Simulation summary

Crystal	System	Method	Remark	Result
reaction Ni(Me-amd)2* → Ni(Me-amd)* + Me-amd* on Al/Ni-terminated NiAl(110) precovered with 2.4 Me-amd per nm²	1.64 nm² cell, Me-amd: N,N'-dimethylacetamidinate	r2SCAN+rVV10//rev-vdW-DF2	the same calculation in rev-vdW-DF2 missed its lab check on clean surfaces' barriers; the barrier may be far too high, as the path may not begin at the reactant's lowest pose; the saddle has no imaginary mode on a rigid slab; any barrier to entering the layer is left out	transition-state energy relative to the gas-phase reactant -1.32 eV
the reaction Ru(acac)3* → Ru(CH3C(O)CHC(CH2)O)(acac)2* + H* on Ru(10-15) precovered with 5.9 CO per nm²	1.69 nm² cell, acac: acetylacetonate	optB88-vdW//rev-vdW-DF2	the same calculation in rev-vdW-DF2 missed its lab check on clean surfaces' barriers; any barrier to entering the layer is left out	transition-state energy relative to the gas-phase reactant -4.05 eV
reaction Rh(C2H4)2(acac)* → Rh(C2H4)2* + acac* on Rh(211) precovered with 7.9 O per nm²	1.78 nm² cell, acac: acetylacetonate	rev-vdW-DF2	this method missed its lab check on clean surfaces' barriers; the barrier may be too high, as the path starts above the reactants' lowest state; the saddle has no imaginary mode on a rigid slab; the layer rearranges into a higher form than its reference, and a lower one may exist; any barrier to entering the layer is left out; DFT didn't follow the whole path	transition-state energy relative to the gas-phase reactant -0.16 eV
CuCl* → Cu* + Cl* on θ-CuAl₂(001) (Al-terminated) with 6.2 C₂H₅/nm² preadsorbed	lateral cell area: 1.46 nm²	RPBE//rev-vdW-DF2	the layer has a lower arrangement that the search missed; the surface itself rearranges; any barrier to entering the layer is left out	transition-state energy relative to the gas-phase reactant -0.74 eV
HCOOH(ads) → HCOO(ads) + H(ads) on Mo(321) at a PhEt precoverage of 1.2 nm⁻²	1.67 nm² cell, PhEt: ethylbenzene	rev-vdW-DF2	this method missed its lab check on clean surfaces' barriers; any barrier to entering the layer is left out	transition-state energy relative to the gas-phase reactant -1.37 eV
splitting of surface-bound Si₃H₈ into adsorbed SiH₃SiHSiH₃ and one hydrogen adatom on the silicon-terminated (112) face of tetragonal MoSi₂ precovered with 5.6 iodine atoms per square nanometer	lateral cell area: 1.24 nm²	rev-vdW-DF2	this method missed its lab check on clean surfaces' barriers; the barrier may be far too high, as the path may not begin at the reactant's lowest pose; the surface itself rearranges; the layer rearranges into a higher form than its reference, and a lower one may exist; the search may have missed a lower arrangement of the layer	transition-state energy relative to the gas-phase reactant 0.80 eV; change in transition-state energy from the clean surface, with both energies relative to the gas 0.97 eV
the reaction (CH3)3CNH2* → CH3C(CH2)(CH3)NH2* + H* on Ir(111) precovered with 1.9 (Cp) per nm²	1.61 nm² cell	rev-vdW-DF2	this method missed its lab check on clean surfaces' barriers; the layer has a lower arrangement that the search missed; any barrier to entering the layer is left out	transition-state energy relative to the gas-phase reactant -0.46 eV
the reaction Ni(CH2CHCH2)2* → Ni(CH2CHCH2)* + CH2CHCH2* on Si-terminated NiSi2(111) precovered with 7.8 Cl per nm²	1.15 nm² cell	r2SCAN+rVV10//rev-vdW-DF2	the same calculation in rev-vdW-DF2 missed its lab check on clean surfaces' barriers; the surface itself rearranges; the layer rearranges into a higher form than its reference, and a lower one may exist	transition-state energy relative to the gas-phase reactant 0.43 eV
the reaction Si2H6* → 2 SiH3* on Si-terminated C54-TiSi2(111) precovered with 15.4 F per nm²	1.36 nm² cell	optB88-vdW//rev-vdW-DF2	the same calculation in rev-vdW-DF2 missed its lab check on clean surfaces' barriers; the layer has a lower arrangement that the search missed; the surface itself rearranges; counts from the reactant's rearranged layer; the top may be too high, as its layer is in a higher form than the reactant's; may include a further rebuilding of the surface; only an estimate, as no saddle converged	transition-state energy relative to the gas-phase reactant 2.59 eV
reaction RhCl(CO)2* → RhCl(CO)* + CO* on Si-terminated MnP-type RhSi(011) (axes b < a < c) precovered with 20.2 Rh per nm²	lateral cell area: 1.58 nm²	RPBE//rev-vdW-DF2	the surface itself rearranges	transition-state energy relative to the gas-phase reactant -3.04 eV
RuCl₂(CO)₃(ads) → RuCl(CO)₃(ads) + Cl(ads) on Al-terminated RuAl(100), CH₃-precovered at 5.6 nm⁻²	lateral cell area: 1.07 nm²	optB88-vdW//rev-vdW-DF2	the same calculation in rev-vdW-DF2 missed its lab check on clean surfaces' barriers; the layer rearranges into a higher form than its reference, and a lower one may exist; any barrier to entering the layer is left out	transition-state energy relative to the gas-phase reactant -2.42 eV
Si₃H₈* → SiH₃SiH₂SiH₂* + H* on Cl-precovered Ni/Si-terminated NiSi(111) (6.9 Cl/nm²)	lateral cell area: 1.16 nm²	RPBE//rev-vdW-DF2	any barrier to entering the layer is left out	transition-state energy relative to the gas-phase reactant 1.05 eV
reaction Al(CH₃)₂Cl* → Al(CH₃)Cl* + CH₃* on the Al/Ir termination of IrAl(110) precovered by CH₃ at 7.8 per nm²	lateral cell area: 1.02 nm²	RPBE//rev-vdW-DF2	the barrier may be too high, as the path starts above the reactants' lowest state; a structure isn't fully relaxed	transition-state energy relative to the gas-phase reactant 3.49 eV
SiH₃CH₃* → CH₃* + SiH₃* on Cl-precovered (8.5 nm⁻²) Co/Si-terminated CoSi(100)	lateral cell area: 1.17 nm²	rev-vdW-DF2	this method missed its lab check on clean surfaces' barriers; the saddle has no imaginary mode on a rigid slab; the layer rearranges into a higher form than its reference, and a lower one may exist	transition-state energy relative to the gas-phase reactant 2.47 eV
the reaction Si3H8* → SiH3SiHSiH3* + H* on Si-terminated tetragonal WSi2(112) precovered with 8.0 Cl per nm²	1.24 nm² cell	optB88-vdW//rev-vdW-DF2	the same calculation in rev-vdW-DF2 missed its lab check on clean surfaces' barriers; the layer has a lower arrangement that the search missed; the surface itself rearranges; counts from the reactant's rearranged layer; the top may be too high, as its layer is in a higher form than the reactant's; may include a further rebuilding of the surface	transition-state energy relative to the gas-phase reactant 1.01 eV; change in transition-state energy from the clean surface, with both energies relative to the gas 1.25 eV
the reaction MoF6* → MoF5* + F* on Si-terminated Mo3Si(110) precovered with 3.0 N(CH3)2 per nm²	1.35 nm² cell	rev-vdW-DF2	this method missed its lab check on clean surfaces' barriers; the layer rearranges into a higher form than its reference, and a lower one may exist; any barrier to entering the layer is left out	transition-state energy relative to the gas-phase reactant -1.33 eV